Calculated properties

Task: estimate the PBEsol+D3(BJ) result for Li3AgGe2O6 [P21] (remark: doubtful: it includes the strain energy of another functional's geometry).
Answer: energy of mixing from Ag2GeO3 and Li2GeO3 in the P212121 structure 8.576 meV/atom

Task: estimate the r2SCAN+D3(BJ) result for LiAg3Ge2O6 [P21] (remark: doubtful: the cell and its end members may not have kept one structure).
Answer: energy of mixing from Ag2GeO3 and Li2GeO3 in the P212121 structure 2.636 meV/atom